First-principles data

Formula; Space group; Theory; Remark; Density of states within about 0.2 eV of the Fermi energy [states/eV per atom]
BaSnO2S; P4/mmm; PBE; doubtful; 0.095